r2SCAN+rVV10 predicts that RuO$_4$ adsorbate on clean α-quartz SiO$_2$(0001), siloxane-terminated (associative (non-dissociative) adsorption at 0.70 nm⁻²) has a shortest nonbonded distance from adsorbate Ru to surface O of 3.57 Å and a largest change in Ru-O bond length on adsorption of 0.001 Å.